Simulation summary

| Compound | Space group | System | Method | Remark | Result |
|---|---|---|---|---|---|
| reaction Ru(PhEt)(chd)* → Ru(PhEt)* + chd* on Ru(10-15) precovered with 5.9 NH per nm² | - | 1.69 nm² cell, PhEt: ethylbenzene, chd: 1,3-cyclohexadiene | rev-vdW-DF2 | this method missed its lab check on clean surfaces' barriers; a bond is so stretched that an adsorbate may be little more than its pieces; the layer rearranges into a higher form than its reference, and a lower one may exist; an adsorbate's ring lies on the surface, and has nearly left its metal; it may split as it lands; the search may have missed a lower arrangement of the layer; no saddle, as the path falls straight to the products | energy of the proposed path's top above the adsorbed reactant 0.02 eV |
| nickel monoaluminide | Pm-3m | stretched along [100] with all other stress components relaxed to a constant 2 GPa hydrostatic tension, stress and strain in excess of their hydrostatic values | r²SCAN | - | transverse strain (along [010], at 15% tensile strain) -5.5 %; transverse strain (along [010], at 17.5% tensile strain) -6.3 %; transverse strain (along [010], at 20% tensile strain) -7.1 %; transverse strain (along [010], at 22.5% tensile strain) -7.8 %; transverse strain (along [010], at 25% tensile strain) -8.5 %; transverse strain (along [010], at 27.5% tensile strain) -9.0 % |
| indium gallium zinc oxide | R3m | Ag_Zn, ordered approximant, net defect charge +1 e, 1×10²⁶ defects/m³, e-ph scattering omitted | PBEsol (partly with r2SCAN force constants) + T-matrix and Boltzmann transport | the same calculation in r2SCAN missed its lab check on dopants that give free carriers; the defect's scattering is probably a little low; the real, disordered material conducts heat much less well | lattice thermal conductivity at 300 K (perpendicular to c) 19.2 W/(m K); lattice thermal conductivity at 300 K (along c) 14.4 W/(m K) |
| ZrB2 | P6/mmm | dissolved Mg, rich limits set by the pure elements or spontaneous vacancies, ignoring other compounds | PBEsol on r2SCAN geometries | not checked against measurements; may not be converged with the cell's size; this route is in doubt | equilibrium activation energy of diffusion as an interstitial, from its most stable site (Zr-rich) 9.56 eV; equilibrium activation energy of diffusion as an interstitial, from its most stable site (B-rich) 12.81 eV |
| aqueous-phase hydrolysis of the Si-Ge linkage by H3O⁺ in the Si(GeH3)3-GeH3 cluster representing SiGe | - | 3 extra explicit H2O, [etchant] = 1 M, direct route, no adduct | LC-ωPBE-D3(BJ)/SMD//B3LYP-D4 | this method missed its lab check; probably too high, as the hydronium must stay beside the bond; ωB97M-V's barriers for Ge and SiGe are far above those from measured etch rates | Gibbs energy barrier at 25 °C (largest rise from the reactants or any minimum reached first) 204.3 kJ/mol; log10 of the Eyring rate per bond in s⁻¹ (25 °C, 1 mol/L of etchant) -23.0 |
| clean Ti(0001) surface | - | surface Ti atom (bonded to 2 H and 9 Ti, and to Si of the adsorbate; 0.2 Å above the adsorbate-free surface's top heavy atom) beside the adsorbed product of the step SiH4 → SiH3* + H*, θ = 0.84 nm⁻² | r2SCAN on r2SCAN+rVV10 geometries | the product may have lower forms | Bader charge of Ti (ground state) 0.75 e; Bader charge of Ti (with the core hole, counting its charge) 0.14 e |
| SiI_ads → I_ads + Si_ads step on the Si-terminated Mo5Si3(110) surface | - | - | RPBE//rev-vdW-DF2 | not checked against measurements | reaction energy (each species adsorbed separately) -0.23 eV |
| a single W adatom on Si(111), with one F on each top Si atom | - | - | HSE06//r2SCAN+rVV10 | the same calculation in r2SCAN+rVV10 missed its lab check on barriers; the adatom is metastable, as it's lower once it enters or rearranges the surface; it may sink or react before it hops; assumes that the spin changes freely along the path; an idealized termination | hopping diffusion barrier in the easiest direction 1.288 eV |
| a-InZnO (In:Zn = 1:2) | - | O atom (bonded to 2 In and 2 Zn; 3.48 Å from the defect) at an O vacancy holding one H (charge +1; as H on metal; the missing O was bonded to 2 In and 2 Zn; nearest metals Zn at 2.0 Å, In at 2.1 Å, Zn at 2.1 Å, In at 2.5 Å and Zn at 2.9 Å) | HSE06 on r2SCAN geometries | such values missed their lab check; a learned potential made the glass; the sign means little, as η is near 1 | quadrupole coupling C_Q of ¹⁷O -2.15 MHz |
| W2C | P-31m | Ta migration by the vacancy mechanism, on W's site, paired with a vacancy of W | optB86b-vdW on r2SCAN geometries | not checked against measurements; activation energies built on it missed their lab check | migration barrier (along [001]) 3.01 eV; upper bound on the migration barrier (in all three dimensions) 3.06 eV; top of the highest hop in which the guest moves (above the lowest guest-vacancy pair) 2.53 eV |
| Co(EtCp)2 adsorbed on Si-terminated CoSi2(111) precovered with 2.0 (EtCp) per nm² | - | slab area 1.49 × 10⁻¹⁴ cm² per cell | rev-vdW-DF2 | the search may have missed a lower arrangement of the layer | net Bader charge on the adsorbate 0.34 e; work function change on adsorption -1.10 eV; highest harmonic wavenumber of the adsorbate 3161 cm-1 |
| vanadium aluminum carbide | P63/mmc | Hf diffusing by the vacancy mechanism, replacing aluminum, with an aluminum-site vacancy as its partner | optB86b-vdW on r2SCAN geometries | not checked against measurements | solute-vacancy binding energy (positive if they attract) 0.02 eV |
| hydroxylated monoclinic HfO2(001), with 7.6 bridging OH per nm² | - | F atom (in ClF2; bonded to Cl, and to Hf of the surface) of reacted ClF3 (split into ClF2 (on Hf and O) and F (on Hf)), coverage 0.95 per nm² | PBEsol ΔSCF on r2SCAN+rVV10 geometries | not checked against measurements; other products may be lower | core-level F 1s binding-energy shift (relative to F bonded to Cl in gaseous ClF3, a mean over 3 such atoms) -2.99 eV |
| platinum dialuminide | Fm-3m | C1 (fluorite) structure, hydrostatic pressure held at 4 GPa, pulled along [100] with the remaining stresses relaxed to that hydrostatic state, stress and strain zeroed after pressurization | r²SCAN | past the first instability in r2SCAN | strain enthalpy (at 40% tensile strain) 622.1 meV/atom; strain enthalpy (at 42.5% tensile strain) 699.7 meV/atom; strain enthalpy (at 45% tensile strain) 779.8 meV/atom; strain enthalpy (at 47.5% tensile strain) 861.6 meV/atom; strain enthalpy (at 50% tensile strain) 944.9 meV/atom; strain enthalpy (at 52.5% tensile strain) 1029.0 meV/atom |
| dissociation of adsorbed CH3CH2I into adsorbed C2H5 and I on Ir(111) at an EtCp precoverage of 1.9 nm⁻² | - | slab area 1.61 × 10⁻¹⁴ cm² per cell | harmonic transition-state theory on rev-vdW-DF2 | this method missed its lab check on clean surfaces' barriers; further bonds break past the saddle | log10 of the forward rate constant in s⁻¹ (200 °C) 10.0; log10 of the forward rate constant in s⁻¹ (300 °C) 10.5; log10 of the forward rate constant in s⁻¹ (400 °C) 10.9; log10 of the backward rate constant in s⁻¹ (300 °C, per site at unit coverages) -0.4 |
| SiO2(101) (α-cristobalite, OSiMe3: 2.4 nm⁻², OH: 2.4 nm⁻²) | - | N atom (in a molecule with no bond to the surface; bonded to 2 H and C; accepting an H bond from O) of intact adsorbed BuNH2, θ = 0.61 nm⁻² | HSE06 ΔSCF on r2SCAN+rVV10 geometries | not checked against measurements; one of several forms of this termination | core-level N 1s binding-energy shift (relative to N bonded to 2 H and C in gaseous BuNH2) -0.65 eV |
| gas-phase oxidative addition Mo(EtCp)2 + H2 → MoH2(EtCp)2 | - | - | ωB97M-V//ωB97X-D3(BJ) | this method missed its lab check on activation energies | activation enthalpy at 298 K (from separated reactants, triplet path) 76.4 kJ/mol |
| monoclinic gallium(III) oxide | - | S_O–Va_Ga pair, charge 0, spin 1/2, on the Ga site with 4 O at a mean 1.84 Å and the O site with 3 Ga at a mean 1.87 Å, about C1 symmetry, nucleus: Ga with 6 O at 1.92 to 2.13 Å, 3.63 Å from the atom with the most spin | r2SCAN on HSE06 geometries | a lower, rearranged state exists; the isotropic part lacks core polarization; in a test radical the isotropic part was over 25% off the all-electron value | isotropic ⁶⁹Ga hyperfine coupling a -21.3 MHz; axial ⁶⁹Ga hyperfine coupling b (A∥ = a + 2b) 1.01 MHz |
| third transition state in the aqueous cleavage of the Ti-N bond of Ti(OOH)(OH)2-NHTi(OH)3 (a cluster model of titanium nitride in peroxide) by H2O2 (keeping its O-O bond) | - | 3 further explicit waters, etchant at 1 mol/L, a path on which the metal first binds the new group; at this point: H transfer | ωB97M-V/SMD//B3LYP-D4 | - | Ti-N Wiberg bond order (bond to the leaving group) 0.50; intrinsic atomic orbital charge on the central Ti 1.42 e; intrinsic atomic orbital charge on the leaving N -0.90 e |
| AuAl2 | Fm-3m | Sn on Al's site | RPBE on r2SCAN geometries | not checked against measurements | solution energy (against bulk Sn and bulk Al) 0.86 eV |
| shorted ZrO2 FeCAP (Pca21 phase, (001) orientation) with CoAl(110) on both sides | - | 8 cation planes thick, CsCl-type CoAl strained to fit the film, abrupt single-domain model, polarization counted from cubic fluorite, polarized from bottom to top, with one O moved from the film's outermost layer into the electrode at the top interface, one per 80 Å², neutral cell | r2SCAN+rVV10 | not checked against measurements; the electrode is strained by up to 6.5% | distance from the emptied site to the nearest Zr (after relaxation) 1.79 Å; distance from the emptied site to the nearest O (after relaxation) 1.72 Å; distance from the emptied site to the nearest Al (after relaxation) 2.53 Å; distance from the moved O to the nearest Co (after relaxation) 1.93 Å; distance from the moved O to the nearest Al (after relaxation) 1.89 Å |
| gas-phase dissociation MnCp(CO)(PH3)⁻ → MnCp(PH3)⁻ (as loosely held pieces) + CO | - | - | ωB97M-V//ωB97X-D3(BJ) | not checked against measurements | dissociation energy at 0 K 0.78 eV |
| a-GaZnO (Ga:Zn = 1:2) | - | Zn atom (neighbours O at 1.97, 2.07 and 2.08 Å; nearest metal Ga at 2.85 Å; 3.69 Å from the defect) with the most spin in its sphere at an O vacancy holding one H (charge 0; as H on metal; the missing O was bonded to 1 Ga and 3 Zn; nearest metals Ga at 1.7 Å, Zn at 2.0 Å, Zn at 2.8 Å, Zn at 3.1 Å and Ga at 3.5 Å) | HSE06 on r2SCAN geometries | not checked against measurements; a learned potential made the glass; the structure isn't a minimum in HSE06; it may ionize in a larger cell; the isotropic part lacks core polarization; this form is never the stable one in HSE06 | isotropic ⁶⁷Zn hyperfine coupling 723 MHz; principal ⁶⁷Zn hyperfine value (smallest in size) 714 MHz; principal ⁶⁷Zn hyperfine value (middle in size) 714 MHz; principal ⁶⁷Zn hyperfine value (largest in size) 741 MHz |
| the reaction Ta(N(CH3)2)5(NH2)* + H* → Ta(N(CH3)2)4(NH2)* + HN(CH3)2* on N-terminated ε-TaN(10-11) | - | - | RPBE//rev-vdW-DF2 | only an estimate, as no saddle converged | activation barrier from the separately adsorbed reactants 0.14 eV |
| 1T-HfSe2 monolayer, free-standing, with adjacent upper-face and lower-face Se vacancies at minimum separation and one Mg atom | - | - | HSE06+rVV10 on r2SCAN+rVV10 geometries | not checked against measurements; the empty opening is metastable | barrier to pass through the sheet from where it lands 1.20 eV |
| Au1 Sn1 | P63/mmc | NiAs-type crystal, [2-1-10] shear loading on (0001), cell otherwise free to relax | GGA-PBEsol | - | true shear stress (at 1.4% shear strain) 0.43 GPa; true shear stress (at 3.5% shear strain) 1.04 GPa; true shear stress (at 7% shear strain) 1.96 GPa; true shear stress (at 10.5% shear strain) 2.91 GPa; true shear stress (at 14% shear strain) 3.72 GPa |
| ordered Ga0.25Al0.75P | P-43m | Ru_i, ordered compound, μ_i set to the pure elements | rev-vdW-DF2 with HSE06 band edges | a lower state may be missing; not checked against measurements | formation energy with Fermi level in mid gap 2.54 eV; most stable charge with Fermi level in mid gap 1 e |
| a free-standing (100) film of 6 cation layers cut from antipolar orthorhombic (Pbca) Hf0.5Zr0.5O2 | - | indexed on a 10.0 × 5.2 × 5.1 Å cell, Hf and Zr in alternate planes, with 1 × (O added as a peroxide) on each face per 27 Å² cell | HSE06 on r2SCAN+rVV10 geometries | not checked against measurements; the k-mesh can miss a band edge | electron affinity (from the bulk band edge, mean of both faces) 2.98 eV |
| hydroxylated ZnO(10-10) surface of wurtzite with 3.0 terminal OH, 3.0 bridging OH and 3.0 H2O molecules per nm² | - | Al atom (in C2H6Al; bonded to 2 C, and to 2 O of the surface) of the adsorbed product of the step O-H* + AlMe3 → O-AlMe2* + CH4, θ = 0.75 nm⁻² | PBEsol ΔSCF on r2SCAN+rVV10 geometries | not checked against measurements; the product may have lower forms | core-level Al 2p3/2 binding-energy shift (relative to Al bonded to 3 C in gaseous AlMe3) -1.87 eV |
| acid hydrolysis of the Si–N bond in the silicon nitride cluster model Si(NH2)3-NH2 by H3O⁺ in aqueous solution | - | 6 additional explicit water molecules, 1 M etchant, associative mechanism | ωB97M-V/SMD//B3LYP-D4 | this method missed its lab check | electronic energy of the third intermediate relative to the separated reactants (adduct) -170.7 kJ/mol; electronic energy of the fourth transition state relative to the separated reactants (Si-N breaks) -111.6 kJ/mol; electronic energy of the product complex relative to the separated reactants -233.9 kJ/mol |
| reaction Rh(EtCp)(cod)* → Rh(cod)* + (EtCp)* on Rh(111) precovered with 5.7 NH per nm² | - | 1.57 nm² cell, cod: 1,5-cyclooctadiene | r2SCAN+rVV10//rev-vdW-DF2 | the same calculation in rev-vdW-DF2 missed its lab check on clean surfaces' barriers; the clean surface's value is doubtful; the saddle is mainly another motion than the bond's breaking; the slab's lower magnetic state isn't used; it binds differently on the clean surface | energy of the transition state less that on the clean surface, both relative to the gas 1.13 eV |
| aluminum (100) surface, bare before adsorption, with 9.4 × 10¹⁴ S atoms/cm² adsorbed | - | reaction S(g) → S(surface), periodic surface cell, 1.27 nm² in area | r2SCAN+rVV10 | this method missed its lab check; a rebuilt layer, which a real surface needn't reach | mean reaction energy (from zero up to this coverage) -5.05 eV |